rev-vdW-DF2 run on Rh in place of one Si atom 3.4 Å below the Si/Ti-terminated TiSi(210) surface, axes b < c < a finished: z(Rh) − z(top atoms of clean surface) = -3.34 Å, distance of Rh from the ideal lattice position = 0.07 Å, distance between Rh and the closest Si atom = 2.39 Å, distance between Rh and the closest Ti atom = 2.50 Å, Bader net atomic charge Q(Rh) = -1.70 e, maximum host-atom displacement = 0.08 Å
rev-vdW-DF2 run on single Rh-for-Si substitution 3.0 Å under the mixed Co–Si termination of CoSi(100) finished: z(Rh) − z(top atoms of clean surface) = -2.96 Å, distance of Rh from the ideal lattice position = 0.03 Å, distance between Rh and the closest Co atom = 2.48 Å, distance between Rh and the closest Si atom = 2.55 Å, Bader net atomic charge Q(Rh) = -0.48 e, maximum host-atom displacement = 0.31 Å